Computed values

[rev-vdW-DF2] H-terminated Si₀.₅Ge₀.₅(100)-(2×1) (one H per dimer atom), band of the antisymmetric Hf-N stretch of N bonded to two C and Hf (mixed with the rock of CH3 bonded to C; one mode per cell) at the reacting site after the step Si-H* + Hf(NEtMe)4 → Si-Hf(NEtMe)3* + HNEtMe, A_cell = 1.2 nm² (remark: one random arrangement of the alloy; the product may have lower forms): mean length of the stretching bonds = 2.016 Å
[r²SCAN] wurtzite AlN, Mg_Al–B_Al pair, charge 0, Cs symmetry, atom: the defect's B, with 3 N as neighbours: single-atom (Einstein) wavenumber (stiffest axis, with all other atoms held) = 894 cm-1, single-atom (Einstein) wavenumber (middle axis, with all other atoms held) = 781 cm-1, single-atom (Einstein) wavenumber (softest axis, with all other atoms held) = 650 cm-1
[HSE06] hexagonal La₂O₃, N_O–Ge_La pair, charge +1, spin 1/2, on the O site with 4 La at a mean 2.39 Å, about C1 symmetry, nucleus: N with 1 Ge at 1.83 Å and 4 La at 2.61 to 3.26 Å, part of the defect and with the most spin (remark: this charge is never the stable one; the sign means little, as η is near 1): quadrupole coupling eQVzz/h of ¹⁴N = 4.73 MHz, field-gradient asymmetry η = 0.97
[HSE06] amorphous InGaZnO4, O vacancy holding one H (charge 0; as H on metal; the missing O was bonded to 1 Ga and 2 Zn; nearest metals Zn at 1.8 Å, Ga at 1.9 Å, Zn at 2.0 Å, Zn at 2.7 Å and Zn at 3.3 Å) (remark: not checked against measurements; a learned potential made the glass; it may ionize in a larger cell): energy relative to the mean of the two neighbouring charge states (positive if this form is never stable) = 0.77 eV
[DD-RSH-CAM] gallium aluminum phosphide (Ga₃AlP₄) in P-43m, point defect Pd_Ga, chemically ordered alloy: zero phonon line (electron capture at charge 0) = 1.31 eV, relaxation energy (electron capture at charge 0) = 0.20 eV, mean phonon energy (electron capture at charge 0) = 30 meV, lower bound on the Huang Rhys factor (electron capture at charge 0) = 6.9, classical barrier to nonradiative capture (electron capture at charge 0) = 1.51 eV, emission peak if radiative (electron capture at charge 0) = 1.11 eV
[rev-vdW-DF2] pristine (10-10) surface of wurtzite ZnO, ordered monolayer of the carboxylic acid C12H24O2 (R-COOH → RCOO* + H*, R = undecyl, H* on a surface anion), surface density 2.98 molecules per nm², 1 in each cell (remark: not checked against measurements): reaction energy per molecule (from the uncoated surface and the gas, negative if favourable) = -3.12 eV, reaction energy per area (from the uncoated surface and the gas, negative if favourable) = -9.3 eV/nm²
[r²SCAN] wurtzite BeO in P63mc, Sb migration by the interstitial mechanism, path: the lowest for long-range travel within one plane, charge -1 (remark: a rival form or path lies close; not checked against measurements): migration barrier at a hydrostatic volume change of -1.5% = 1.305 eV, migration barrier at a hydrostatic volume change of +1.5% = 1.232 eV, migration barrier at -2% biaxial strain in the (001) plane = 0.837 eV, migration barrier at +2% biaxial strain in the (001) plane = 1.510 eV, migration barrier at -1% strain under uniaxial stress along [100] in the most favourable orientation = 1.276 eV, migration barrier at +1% strain under uniaxial stress along [100] in the most favourable orientation = 1.328 eV
[RPBE] Co in P6₃/mmc, P hopping between interstitial positions, ferromagnetic phase, highest saddle-point configuration of the 3D diffusion pathway, 9 Co in the first shell of P (remark: rough, from a coarse k-mesh): relaxation volume = 18.3 Å³
[PBEsol on HSE06 geometries] beta-Ga2O3 in C2/m, Li on Ga's site, charge 0, spin 1, on the Ga site with 4 O at a mean 1.84 Å, about C1 symmetry, nucleus: O with 3 Ga at 1.85 to 2.00 Å, 4.93 Å from the atom with the most spin: isotropic ¹⁷O hyperfine coupling a = -11.3 MHz, axial ¹⁷O hyperfine coupling b (A∥ = a + 2b) = -15.0 MHz, quadrupole coupling eQVzz/h of ¹⁷O = 2.45 MHz, net spin on the atom (in its Voronoi cell) = 0.185 electrons
[r²SCAN] In at the coincidence interface of Rh(111) with Ti-terminated TiN(111), most stable site, one solute atom per 1.00 nm², matched at 16:13 surface cells, rotated by 13.9°, TiN strained by -0.4% and -0.4% (remark: an idealized interface, with no sites tried inside the TiN): shortest In-Rh distance from the solute = 2.72 Å, Bader charge of the In solute = 0.76 e, Hirshfeld magnetic moment of the In solute = 0.00 μB, Voronoi volume of the In solute = 15.0 Å³
[PBEsol ΔSCF on r2SCAN+rVV10 geometries] clean α-Al₂O₃(1-102) surface, Cl atom (bonded to Hf) of intact adsorbed HfCl4, adsorbate coverage of 0.82 per nm² (remark: not checked against measurements): core-level Cl 2p3/2 binding-energy shift (relative to Cl bonded to Hf in gaseous HfCl4) = -2.62 eV
[r2SCAN ΔSCF on HSE06 geometries] all-amorphous ZrO₂-on-Al₂O₃ stack, O atom (bonded to 3 Zr at 2.00 to 2.21 Å; 4.8 Å from the defect's centre; 2.4 Å into the amorphous ZrO2 from the interface) at interstitial H (charge -1; 4.0 Å into the amorphous ZrO2 from the interface) in a stack (remark: atoms' shifts narrowly missed their lab check; one small model of the interface; includes a wider rearrangement of the stack): core-level O 1s binding-energy shift (relative to the mean line inside the amorphous ZrO2 without the defect) = 0.06 eV